ZrMoCN (P-3m1), +1.5% biaxial strain in the (0001) plane by DFT (PBEsol) => a 3.069 Å, cell length c 11.32 Å, ρ_calc 7.666 g/cc, average distance from each atom to its closest neighbor 2.231 Å, minimum first-shell coordination distance d_min of Zr 2.314 Å, longest Zr–X distance (X = first-shell neighbor) 2.356 Å
CoNi4Cu5 (P-6m2), -0.75% biaxial strain in the (0001) plane by rev-vdW-DF2 (remark: doubtful) => DOS within ~0.2 eV of EF 1.142 states/eV per atom, total energy per atom referenced to zero strain 1.590 meV per atom, direction-averaged in-plane stress σip (positive for tension) -3.099 GPa
Sr2TiNbSe6 (P-3m1) by r2SCAN meta-GGA => DOS at EF 0.129 states/eV per atom
In4GaAlN6 (No. 156) by DFT (PBEsol) => atomic volume 13.9 Å3/atom
KSe3Cl (No. 160) by PBE+D3(BJ) => atomic volume 30.6 Å3/atom
1T-FeCl2 (No. 164), initial structure: 1T (octahedral) by LDA (VWN) => DOS within ~0.2 eV of EF 0.831 states/eV per atom, average vF 1.378 10⁵ m/s, spin polarisation in the vicinity of the Fermi level -100 %, maximum local spin moment 3.492 μB [experimental value: FeCl2 (hexagonal, R-3m): ordered moment = 4.4 μB (for Fe, neutron diffraction)]
Zr3SnO8 (No. 71) by r2SCAN meta-GGA => atomic volume 12.7 Å3/atom
HfTaC2 (P4/mmm) by rev-vdW-DF2 => lowest ω_opt(Γ) (< 0 if imaginary) 159.2 1/cm